DFT results

| formula | space group | case | functional | remark | total magnetic moment per cell [Bohr magnetons] | max. atomic spin moment m_s [Bohr magnetons] |
|---|---|---|---|---|---|---|
| CaPS3 | R-3 | neutral Ca interstitial, 40-atom cell | TM | doubtful: the moment doesn't fit the electron count, so bands are partly filled on this k-mesh | 0.921 | 0.020 |